Computed values

According to r²SCAN, S substituting for N (site 5 of 5) in YSc3InN5 (space group R3m) (1 in 20) (remark: doubtful) has a ΔE_sub of 0.74 eV.
According to GGA-PBEsol, the CHfSiTi(100) surface (space group Pmn21) (7.6 Å film) has a WF of 3.30 eV.
According to GGA-PBE, AsCa3Hg3P2 (space group P-62m) (remark: doubtful: the cell and its end members may not have kept one structure) has an excess enthalpy over a mechanical mixture of P-62m CaHgP and P-62m CaHgAs of 1.449 meV atom⁻¹.
According to GGA-PBE, Co6PdPtSi8 (space group R3) has a ΔH_f of -0.47 eV/atom.